Computed values

[r2SCAN+rVV10] Cmc21 Zn2PN3(100) on a Pm-3m TlCl(110) substrate: work of interfacial separation = 0.69 J/m2, shortest distance across the interface = 2.46 Å, interfacial dipole = 0.08 eV
[r2SCAN+rVV10 with HSE06 band edges] Cmcm MgTi2O5(001) on P-4m2 CdZnTe2(100) [zincblende (110)]: valence band discontinuity ΔE_v (positive if higher in MgTi2O5) = -2.23 eV, conduction band discontinuity ΔE_c (positive if higher in MgTi2O5) = 0.69 eV
[r2SCAN with HSE06 band edges] film of Rh3Te2 on AlN(000-1) (remark: this method failed its lab check): electron Schottky barrier = 3.58 eV, hole Schottky barrier = 2.03 eV
[HSE06 with spin–orbit coupling] InAlP (6.25% In)–GaAsP (18.75% P) heterointerface (substrate: GaAs0.8125P0.1875(001)): conduction band discontinuity ΔE_c (positive if higher in GaAs0.8125P0.1875) = 0.400 eV, valence band discontinuity ΔE_v (positive if higher in In0.0625Al0.9375P) = -0.844 eV, calculated band gap E_g of In0.0625Al0.9375P = 1.999 eV, calculated band gap E_g of GaAs0.8125P0.1875 = 1.554 eV